First-principles data

At the r²SCAN level, an Au-for-Ti substitution in titanium disilicide (Fddd) (remark: not checked against measurements) shows a solution energy of Au relative to bulk Au and bulk Ti of 3.23 eV.
According to rev-vdW-DF2, the reaction (EtCp)* → cyclo[C(CH2CH3)CCHCHCH]* + H* on Ru(10-15) has a C-H bond length in the transition state (breaking bond) of 1.52 Å, a TS imaginary mode frequency with a frozen slab (absolute value) of 824 cm⁻¹, a transition-state net Bader charge of the adsorbate of -0.64 e and a zero-point vibrational energy correction to the forward reaction barrier of -0.20 eV.